DFT results

| Compound | Symmetry | Method | Remark | Result |
|---|---|---|---|---|
| monoclinic Cu2Ta2Nb2O11 | C2/c | r2SCAN+U | - | mean atomic volume 12.4 Å3/atom |
| LiCo(PO4)F | P-1 | Boltzmann equation in r2SCAN+U | without scattering by spins | κL,max/κL,min at 300 K from the r²SCAN+U phonon BTE 1.45; smallest principal value of the lattice thermal conductivity tensor at 300 K from the Boltzmann transport equation with r²SCAN+U 3.82 W/m·K; mean phonon thermal conductivity κph at 300 K calculated using r2SCAN with a Hubbard U correction 4.50 W/m·K |